First-principles data

amorphous phase of InGaZnO4 (3 K/ps quench), In atom (bonded to 5 O; 3.77 Å from the defect) at an O vacancy (charge 0; the missing O was bonded to 1 Ga and 3 Zn; nearest metals Ga at 1.6 Å, Zn at 1.8 Å, Zn at 1.8 Å, Zn at 3.1 Å and Ga at 3.4 Å) | r2SCAN (remark: not checked against measurements; a learned potential made the glass; with the core hole its sign may differ) | ΔEB(In 1s, initial state) with respect to the pristine-film In average 0.48 eV | In 1s binding energy shift without final-state effects, relative to the same atom in the absence of the defect -0.01 eV
amorphous In-Ga-Zn oxide (In:Ga:Zn = 2:1:1), In atom (bonded to 6 O; 2.77 Å from the defect) at an O vacancy holding two H (charge +2; as one H on metal and a hydroxyl; the missing O was bonded to 1 In, 1 Ga and 1 Zn; nearest metals Ga at 1.8 Å, Zn at 2.1 Å, In at 2.1 Å, Ga at 3.0 Å and Zn at 3.6 Å) | r2SCAN (remark: not checked against measurements; a learned potential made the glass; includes a lasting rearrangement of the glass; without the cell's charged background, about 0.2 eV higher per unit of positive charge; with the core hole its sign may differ) | ΔEB(In 1s, initial state) with respect to the pristine-film In average 0.24 eV | In 1s binding energy shift without final-state effects, relative to the same atom in the absence of the defect 0.15 eV
amorphous In-Ga-Zn oxide (In:Ga:Zn = 3:1:1), In atom (neighbours O at 2.08, 2.20, 2.22, 2.25 and 2.46 Å; H at 1.79 Å; nearest metal Zn at 2.87 Å; 1.79 Å from the defect) at interstitial H (charge -1; as H on metal; nearest metals In at 1.8 Å, Zn at 1.9 Å, Ga at 2.7 Å, In at 2.9 Å and In at 3.3 Å) | r2SCAN (remark: not checked against measurements; a learned potential made the glass; usually not the lowest form at this charge; without the cell's charged background, about 0.2 eV higher per unit of positive charge; with the core hole its sign may differ) | ΔEB(In 1s, initial state) with respect to the pristine-film In average -0.12 eV | In 1s binding energy shift without final-state effects, relative to the same atom in the absence of the defect -0.41 eV
amorphous In-Ga-Zn oxide (In:Ga:Zn = 10:1:1), In atom (bonded to 6 O; 3.69 Å from the defect) at interstitial H (charge -1; as a hydroxyl; nearest metals In at 2.6 Å, Ga at 2.7 Å, In at 2.7 Å, In at 3.1 Å and Zn at 3.2 Å) | r2SCAN (remark: not checked against measurements; a learned potential made the glass; metals trap two of the electrons, and in HSE06 such forms are almost never as stable as charge +1; includes a lasting rearrangement of the glass; without the cell's charged background, about 0.2 eV higher per unit of positive charge; with the core hole its sign may differ) | ΔEB(In 1s, initial state) with respect to the pristine-film In average 0.08 eV | In 1s binding energy shift without final-state effects, relative to the same atom in the absence of the defect 0.11 eV